DFT results

Electrons in Zr2ON2 (space group P1) was studied in r²SCAN + SOC, where its thermopower at 600 K for a doping level of 1e+18 cm⁻³ equals -531 μV/K, its thermopower at 600 K for a doping level of 1e+19 cm⁻³ equals -334 μV/K, its thermopower at 600 K for a doping level of 1e+20 cm⁻³ equals -153 μV/K and its thermopower at 600 K for a doping level of 1e+21 cm⁻³ equals -34 μV/K.